Simulation summary

According to DFT (r2SCAN), yttrium at a substitutional site in diamond (C) (neutral charge state with 1 unpaired electron) (remark: rough, as a distortion around the defect is nearly unstable) has an Y–C stretching force constant for the 2 nearest C neighbors of 25.1 eV/Å² and an Y–C stretching force constant for the 3rd to 4th nearest C atoms of 24.4 eV/Å².